Computed values

Compound & Space group & measured & Theory & Result \\
\hline
cobalt distannide & Cmce & - & r2SCAN & shear modulus G 59.0 GPa; Young modulus 140 GPa; Poisson's ratio ν 0.19; theoretical density 8.71 g/cm^3; incompressibility K 74.0 GPa; elastic anisotropy index Aᵁ 0.15 \\
Sc$_4$SiSb & P2$_1$/m & - & r2SCAN & bulk resistivity times mean free path along the axis where the product is largest 89.6 ×10⁻¹⁶ Ω m² \\
Cr$_3$Sb(PO$_4$)$_6$ & P1 & - & HSE06 & calculated minimum direct energy gap 1.16 eV; calculated SOC-corrected band gap 1.14 eV \\
magnesium sulfide & R3m & MgS (Fm-3m): formation enthalpy -82 kcal/mol & r2SCAN & ΔH$_f$ -1.65 eV atom⁻¹ \\